Computed values

amorphous-phase SnO2, one Kr atom, at one cell's bottleneck, in a ring of 5 Sn and 5 O atoms, centred 1.56 Å from the nearest atom of the undisturbed glass, closest contact Kr to O 2.45 Å by r2SCAN+rVV10 (remark: a learned potential made the glass; bonds of the glass change; a lower path may be missing) → length of the diffusive jump over the energy barrier 3.0 Å, maximum net displacement of a glass atom in the jump over the barrier 1.4 Å, diffusion barrier of that individual hop from its less stable site, with coarser settings 0.29 eV, migration energy Em for that individual jump from its deeper side, computed with coarser settings 1.49 eV